With r²SCAN+D3(BJ)-ATM, we obtain for a neutral H vacancy in KPO2H2 [C2/c] (24-atom cell) (remark: doubtful: the result may have an error that comes from the set-up or the analysis) a maximum spin magnetic moment on a single atom of 0.131 μ_B.

Calculations on the (112̄0) face of trigonal BaRuPtO₆ [P312] (10.5 Å film) with HSE06 yield a maximum spin magnetic moment on a single atom of 1.720 μ_B.

With MS-PBEl, we obtain for an ultrathin sheet of monoclinic MnNiS₄ [C2/m] (2 layers) a maximum spin magnetic moment on a single atom of 2.943 μ_B.

With HSE06, we obtain for the (100) face of triclinic V₂AgO₆ [P1̄] (13.8 Å film) a maximum spin magnetic moment on a single atom of 0.537 μ_B.

With B3LYP, we obtain for a neutral N monovacancy (site 2 of 2) in triclinic MoNCl₃ [P1̄] (40-atom cell) (remark: doubtful: the result may have an error that comes from the set-up or the analysis) a maximum spin magnetic moment on a single atom of 0.860 μ_B.

Calculations on rhombohedral Fe₃AlN₄ [R3m] with LAK (remark: doubtful) yield a maximum spin magnetic moment on a single atom of 3.358 μ_B.

Calculations on hexagonal FrMnBr₃ [P6₃/mmc] with PBEsol (remark: not the ground state) yield a maximum spin magnetic moment on a single atom of 4.460 μ_B.

Calculations on cubic SmH₂ with HSE12 yield a maximum spin magnetic moment on a single atom of 5.606 μ_B.

With Hartree-Fock, we obtain for a neutral H vacancy (site 3 of 4) in ZnN2H4Te [P21] (32-atom cell) (remark: doubtful: differences from other cells or methods may come from unequal k-meshes, smearings or other settings) a maximum spin magnetic moment on a single atom of 0.326 μ_B.

With r²SCAN+rVV10, we obtain for vanadium on the Ge site in orthorhombic Ga₂GeO₅ [Pnnm] (1 in 4) (remark: doubtful: differences from other cells or methods may come from unequal k-meshes, smearings or other settings) a maximum spin magnetic moment on a single atom of 0.784 μ_B.

With r²SCAN, we obtain for Ga on the Nb site in double perovskite Sr₂AlNbO₆ (1 in 4) a maximum spin magnetic moment on a single atom of 0.194 μ_B.

With LDA+U, we obtain for RbAmCO5 [P63/mmc] a maximum spin magnetic moment on a single atom of 3.407 μ_B.

With HISS, we obtain for a (001) film of HfVO4 (about 10 Å thick ({110} on the underlying tetragonal axes), with Se for the outermost O) a maximum spin magnetic moment on a single atom of 1.613 μ_B.

With r²SCAN, we obtain for triclinic CsAgRuBr₃Cl₃ [P1] (remark: doubtful: the cells may be in different spin or electronic states, so their differences needn't come from the stated change) a maximum spin magnetic moment on a single atom of 1.272 μ_B.

With LDA, we obtain for La3FeO6 [Cmc21] a maximum spin magnetic moment on a single atom of 3.894 μ_B.

Calculations on monoclinic CuZnP₂O₇ [C2/c] with r²SCAN yield a maximum spin magnetic moment on a single atom of 0.727 μ_B.

With PBEsol, we obtain for orthorhombic Mg₂MnGaN₄ [Pmn2₁] a maximum spin magnetic moment on a single atom of 1.546 μ_B.

With mBEEF, we obtain for RbTmO2 [R-3m] a maximum spin magnetic moment on a single atom of 1.935 μ_B.

Calculations on orthorhombic Mg₂ZnNiO₄ [Cmmm] with r²SCANh (remark: not the ground state) yield a maximum spin magnetic moment on a single atom of 1.704 μ_B and an energy of mixing ΔE_mix (reference states: Mg₃NiO₄ and Zn₃NiO₄, both in space group Cmmm) of -3.659 meV/atom.

Calculations on trigonal Ba₃TiFe₂O₉ [P3̄m1] with rSCAN yield a maximum spin magnetic moment on a single atom of 3.441 μ_B.

With PBEsol, we obtain for the (11-20) surface of CaPuO4 [R-3m] (7.7 Å film) a maximum spin magnetic moment on a single atom of 2.299 μ_B.

Calculations on a film, in (100) orientation, of Sr₂RhCuO₆ (about 10 Å thick, with C for the outermost O) with r²SCAN yield a maximum spin magnetic moment on a single atom of 1.008 μ_B.

With LDA, we obtain for monoclinic Rb₄RhO₄ [C2/m] (remark: doubtful: the run may have ended in a false, metastable or unconverged electronic or spin state) a maximum spin magnetic moment on a single atom of 0.078 μ_B.

With SOGGA, we obtain for the (100) surface of Ba2CuGe2O7 [P-421m] (4.2 Å film) a maximum spin magnetic moment on a single atom of 0.518 μ_B.

Calculations on Ta on the Pu site in cubic PuIr₂ [Fd3̄m] (1 in 8) with PBEsol yield a maximum spin magnetic moment on a single atom of 4.731 μ_B.

With r²SCAN, we obtain for a film, in (110) orientation, of CrZn₄ (about 13 Å thick ({210} on the underlying cubic axes), with Cu for the outermost Zn) (remark: doubtful: the result may have an error that comes from the set-up or the analysis) a maximum spin magnetic moment on a single atom of 3.713 μ_B.

With HSE06, we obtain for tetragonal Cu₄MnSe₄ [I4̄2m] a maximum spin magnetic moment on a single atom of 4.119 μ_B.

Calculations on trigonal KFeMo₂O₈ [P3̄] with r²SCAN+rVV10 yield a maximum spin magnetic moment on a single atom of 4.068 μ_B.

Calculations on a film, in (101) orientation, of Pt₄Ag (about 10 Å thick ({531} on the underlying cubic axes), with Rh for the outermost Pt) with HISS (remark: doubtful) yield a maximum spin magnetic moment on a single atom of 1.545 μ_B.

Calculations on cubic Rb₂MgMnF₆ [Fm3̄m] with r²SCAN+rVV10 yield a maximum spin magnetic moment on a single atom of 4.434 μ_B.

With r²SCAN, we obtain for Te on the Ta site in rhombohedral Ba₂LaTaO₆ [R3̄] (1 in 4) a maximum spin magnetic moment on a single atom of 0.165 μ_B.

Calculations on Ce3YAg8In4 [Pm-3m] with PBEsol yield a maximum spin magnetic moment on a single atom of 0.534 μ_B and an energy of mixing ΔE_mix (reference states: CeAg₂In and YAg₂In, both in space group Fm3̄m) of 5.496 meV/atom.